| Formula | Space group | System | Method | Remark | Result |
|---|---|---|---|---|---|
| Si–H bond cleavage by H2O in the Si(GeH<sub>3</sub>)(SiH<sub>3</sub>)(OH)–H cluster model of SiGe in aqueous solution | - | competing associative path, not the lowest found, 3 extra explicit waters, pure water | ωB97M-V/C-PCM//B3LYP-D4 | this method missed its lab check; a structure keeps a stray imaginary mode | Δ‡G at 25 °C (greatest increase from the reactants or any preceding local minimum) 114.4 kJ mol⁻¹ |
| CaIn | I4/mmm | r2SCAN structure | HSE06 | - | ρλ along the a axis at constant λ 35.2 ×10⁻¹⁶ Ω m²; resistivity–mean free path product for transport along c, constant-λ approximation 11.1 ×10⁻¹⁶ Ω m²; constant-mean-free-path ρλ (harmonic mean over the three principal axes) 20.4 ×10⁻¹⁶ Ω m² |
| β-Ga2O3 | C2/m | Zn on Ga's site, on the 4i site with 4 O neighbours at a mean 1.85 Å | r2SCAN | - | nearest-neighbor Zn-O distance (charge state 0) 1.88 Å; off-center distance of the Zn dopant, charge state 0 0.10 Å; nearest-neighbor Zn-O distance (charge state -1) 1.91 Å; off-center distance of the Zn dopant, charge state -1 0.02 Å |
| gas-phase reaction [Zn(NMe2)2]2 → 2 Zn(NMe2)2 | - | - | a collision-limit estimate on ωB97M-V//PBE0-D3(BJ) | not checked against measurements | upper-limit estimate of log10(k<sub>∞</sub> / s⁻¹) at T = 200 °C 2.3; upper-limit estimate of log10(k<sub>∞</sub> / s⁻¹) at T = 300 °C 5.2; upper-limit estimate of log10(k<sub>∞</sub> / s⁻¹) at T = 400 °C 7.2 |
| Mo(NtBu)2(NMe2)2 adsorbed on β-Si3N4(0001) with 6.0 NH2 and 6.0 NH per nm² | - | adsorbed as the whole molecule, 0.67 per square nanometre | r2SCAN+rVV10 | - | smallest H-acceptor separation among surface-donated N-H···N hydrogen bonds 2.31 Å; maximum change in Mo–N bond length upon adsorption 0.014 Å |
| niobium metal | Im-3m | freestanding (100) thin film (t = 1.83 nm), at 300 K, for charge transport in the [011] direction in a slab of 11 atomic planes | PBEsol on rescaled r2SCAN geometries | not checked against measurements | ballistic conductance normalised to width 26.2 G₀/nm; ballistic Landauer conductance per cross-sectional area G/A 1.13 ×10¹⁵ S/m²; specific ballistic conductance (G/A) divided by its bulk value 0.588; conductivity relative to bulk at the same constant relaxation time 0.494 |
| an O vacancy in amorphous InGaZnO4 (cooled at 270 K/ps) | - | 168-atom sample no. 8, Fermi level at the conduction band minimum, against ½O2 | HSE06 (relaxed in HSE06) | a learned potential made the glass; not checked against measurements; corrected for the glass's own relaxation | sum of the lowest formation energy and the long-range migration barrier, charge +2 3.68 eV |
| lone cobalt atom on a free-standing one-layer 1T-HfSe<sub>2</sub> membrane with one missing Se atom in the top face | - | adsorption site on approach from below | r2SCAN+rVV10 | this method missed its lab check | atom height above the monolayer mid-plane -1.13 Å |
| clean Si(001)-2×1, strained by −3.0% in its plane | - | reaction SiH3CH3(g) → SiH2CH3* + H* (dissociative adsorption) at the two atoms of one dimer (bare Si and bare Si), 2.22 nm² cell | transition-state theory on RPBE//r2SCAN+rVV10 | r2SCAN+rVV10 missed its lab check on barriers | decadic logarithm of the rate per available site in 1/s, from the gas phase over the barrier, at 1 Torr and 400 °C -1.1; decadic logarithm of the rate per available site in 1/s, from the gas phase over the barrier, at 1 Torr and 600 °C -0.4; decadic logarithm of the rate per available site in 1/s, from the gas phase over the barrier, at 1 Torr and 800 °C 0.1; decadic logarithm of the rate per available site in 1/s, from the gas phase over the barrier, at 1 Torr and 1000 °C 0.5 |
| TiCl4 adsorbed on bare Si0.5Ge0.5(100), with buckled dimers (p(2×2)) | - | coverage 0.82 per nm², reacted: split into TiCl3 (on Ge and Si) and Cl (on Si), 1 Ti-Cl bond opened | ωB97M-V//r2SCAN+rVV10 | the same calculation in r2SCAN+rVV10 missed its lab check; one random arrangement of the alloy; other products may be lower | reaction energy for chemisorption from the gas, with reaction at the surface (negative = exothermic) -2.22 eV |
| Ti(CH<sub>2</sub>)Cl<sub>3</sub>* dissociation to TiCl<sub>3</sub>* + CH<sub>2</sub>* on Al<sub>3</sub>Ti(110)-Al | - | - | harmonic transition-state theory on rev-vdW-DF2 | this method missed its lab check on barriers | 200 °C forward rate constant, log10(k/s⁻¹) 6.2; 300 °C forward rate constant, log10(k/s⁻¹) 7.4; 400 °C forward rate constant, log10(k/s⁻¹) 8.3; log₁₀(k_−1/s⁻¹), reverse step, per site with θ = 1 for each reacting adsorbate, T = 300 °C 7.3 |
| amorphous InZnO_x (In/Zn = 1/5) | - | Zn atom (bonded to 4 O; 3.75 Å from the defect) at interstitial H (charge -1; as H on metal; nearest metals Zn at 1.6 Å, In at 2.1 Å, Zn at 2.6 Å, Zn at 3.2 Å and Zn at 3.2 Å) | LAK on r2SCAN geometries | such values missed their lab check; a learned potential made the glass; usually not the lowest form at this charge | ⁶⁷Zn quadrupolar coupling constant C_Q 25.7 MHz |
| gas-phase dissociative electron attachment e⁻ + Ta(NtBu)H3 → TaH3 + NtBu⁻ | - | - | CCSD(T)//ωB97X-D3(BJ) | not checked against measurements | thermochemical onset at 0 K 6.50 eV |
| alpha-aluminium oxide | R-3c | C<sub>i</sub>, charge +3, spin 1/2, about C1 symmetry, nucleus: O with 4 Al at 1.85 to 2.01 Å, 2.49 Å from the atom with the most spin | r2SCAN on HSE06 geometries | a lower, rearranged state exists | ¹⁷O quadrupolar coupling constant C<sub>Q</sub> 2.29 MHz; Voronoi atomic spin population ρ 0.035 electrons |
| amorphous MoO3 with 4.1 OH per nm² (a model of molybdenum's native oxide) | - | reaction O-H* + Hf(MeCp)2Me(OMe) → O-Hf(MeCp)2(OMe)* + CH4 (Hf(MeCp)2Me(OMe) = methoxo(methyl)bis(methylcyclopentadienyl)hafnium), 1.46 nm² cell | r2SCAN+rVV10 | this method missed its lab check on barriers; from a constrained structure, not a true saddle; one patch of a glass that a learned potential made | transition-state energy referenced to the reactants at infinite separation -0.36 eV |
| NbHCp2 adsorbed on Si-terminated NbSi2(10-12) | - | - | rev-vdW-DF2 | - | net Bader charge of the adsorbate 0.21 e; change in work function due to adsorption of one adsorbate per 2.05 nm² -0.96 eV; highest harmonic vibrational frequency of the adsorbate 3162 1/cm |
| the gas-phase dissociative electron attachment e⁻ + AcOnBu → CH3CH2CH2CHOC(O)CH3⁻ + H | - | parent molecule: butyl acetate | B2GP-PLYP-D3(BJ)//ωB97X-D3(BJ) | not checked against measurements | thermochemical onset at 0 K 3.61 eV |
| non-crystalline In–Ga–Zn oxide with [In]:[Ga]:[Zn] = 3:2:1 | - | O atom (bonded to 3 In and 1 Zn; to 2 In and 1 Zn without the defect; 2.77 Å from the defect) at an O vacancy holding one H (charge +1; as H on metal; the missing O was bonded to 2 In and 2 Ga; nearest metals Ga at 2.1 Å, In at 2.2 Å, In at 2.2 Å, Ga at 2.4 Å and In at 3.5 Å) | r2SCAN | such values missed their lab check; a learned potential made the glass | ¹⁷O quadrupole coupling C_Q (eQV_zz/h) 3.19 MHz; electric field gradient asymmetry parameter 0.46 |
| gaseous Ti(O)H2⁺ | - | doublet, rearranged, cation of: dihydridooxotitanium | ωB97X-D3(BJ) | - | vibrational wavenumber in the harmonic approximation (mode 1 out of 6, lowest first) 318 1/cm; vibrational wavenumber in the harmonic approximation (mode 2 out of 6, lowest first) 407 1/cm; vibrational wavenumber in the harmonic approximation (mode 3 out of 6, lowest first) 423 1/cm; vibrational wavenumber in the harmonic approximation (mode 4 out of 6, lowest first) 925 1/cm; vibrational wavenumber in the harmonic approximation (mode 5 out of 6, lowest first) 1857 1/cm; vibrational wavenumber in the harmonic approximation (mode 6 out of 6, lowest first) 3858 1/cm |
| non-crystalline In–Ga–Zn oxide with [In]:[Ga]:[Zn] = 1:2:1 | - | O atom (neighbours Ga at 1.80 Å (which has 3 O), Zn at 1.94 Å (4 O), In at 2.17 Å (6 O); 2.84 Å from the defect) at an O vacancy (charge +1; the missing O was bonded to 3 Ga; nearest metals Ga at 1.8 Å, Ga at 1.8 Å, Ga at 2.4 Å, Ga at 3.3 Å and Zn at 3.4 Å) | r2SCAN | not checked against measurements; a learned potential made the glass; this form is never the stable one in HSE06 | ¹⁷O isotropic hyperfine coupling constant -40.4 MHz; ¹⁷O HFC tensor principal value of least magnitude -26.4 MHz; principal value of A(¹⁷O) with the second-largest magnitude -26.8 MHz; principal ¹⁷O hyperfine coupling constant of largest magnitude -68.0 MHz |
| 4H-SiC | P63mc | Si on C's site, on the quasi-cubic site of C, net spin 1 μB at charge +1 and 0 μB at charge 0 | HISS | such values missed their lab check | vertical emission energy for radiative electron capture at charge state +1 2.78 eV; optical ionization energy (vertical) for electron detrapping from charge 0 3.62 eV; vertical photoluminescence energy for hole capture at charge 0 0.06 eV; vertical optical ionization energy, hole to the valence band, initial charge state +1 0.91 eV |
| zinc-blende ZnS(110), with one H2S for each top Zn, a third of them split into SH and H | - | reaction S-H* + MoO2Cl2 → S-MoO2Cl* + HCl (first ligand exchange), 1.22 nm² simulation cell | ωB97M-V//r2SCAN+rVV10 | not checked against measurements; the reference surface relaxed to a lower form | adsorption energy before reaction (negative if bound) -0.88 eV; reaction energy after desorption of the gaseous product, relative to the separated reactants -0.32 eV; E<sub>rxn</sub> at the most stable site found (separated products vs. separated reactants) -0.41 eV; reaction energy ΔE, separated reactants → adsorbed products (before desorption) -0.65 eV; E<sub>des</sub> (product) 0.33 eV |
| the Σ85 (760)[001] symmetric tilt grain boundary in fcc Ir | - | - | PBEsol | not checked against measurements; a lower structure may exist; the work of separation may be too high; may not be converged; may depend on the cell's size | separation energy 5.52 J/m2 |
| lone cesium atom on a free-standing one-layer 1T-PtS<sub>2</sub> membrane with one missing S atom in the top face | - | deposited from above, final relaxed position, 47 atoms in the periodic sheet | HSE06+rVV10 on r2SCAN+rVV10 geometries | - | HOMO level, with the atom-side vacuum level as zero -4.82 eV; lowest unoccupied eigenvalue aligned to the electrostatic vacuum potential on the atom's side -3.79 eV |